optB88-vdW//r2SCAN+rVV10 run on Si(100)-(2×1):H with one H per dimer atom, reaction Hf(MeCp)2Me(OMe) → Hf(MeCp)2(OMe)* + Me* (opening one of the surface's Si-Si bonds; Hf(MeCp)2Me(OMe) = methoxo(methyl)bis(methylcyclopentadienyl)hafnium), 1.18 nm² cell (remark: r2SCAN+rVV10 missed its lab check on barriers; from a constrained structure, not a true saddle) finished: activation barrier from the adsorbed state = 1.38 eV, ΔETS (vs. separated reactants) = 0.47 eV
r2SCAN+rVV10 run on α-cristobalite SiO2(101) with 4.9 single silanols per nm², reaction O-H* + CoCp2 → O-Co(C5H5)* + CpH (first ligand exchange), 1.63 nm² cell (remark: this method missed its lab check on barriers; a higher saddle may lie on the way; a spin crossing wasn't calculated) finished: activation energy from the adsorbed state = 1.16 eV, relative energy of the transition state (zero = separated reactants) = 0.42 eV, reverse activation energy from the adsorbed products = 0.78 eV